First-principles data

* Li2NiAl8 (P4/mmm): r2SCAN volume 15.6 Å³ per atom
* ordered Cs0.4Na0.6I (#12): r²SCAN+rVV10 volume 42.1 Å³ per atom